First-principles data

* amorphous Al2O3 with 7.2×10¹⁴ OH/cm², reaction [CH3S]* + MoO2Cl2 → Cl* + [CH3S]MoO2Cl at a full inhibitor layer of methanethiol (bound by MeSH + OH* → CH3S* + H2O; 4.5 per nm²), A = 1.11 nm² per cell: r2SCAN+rVV10 (remark: an unconfirmed saddle; one patch of a glass that a learned potential made; the slab has a lower form) d(Mo–S) of the reacting pair at the TS 2.39 Å, d(Cl–Al) of the reacting pair at the TS 2.31 Å, d(Mo–Cl) of the reacting pair at the TS 2.65 Å, d(S–Al) of the reacting pair at the TS 2.87 Å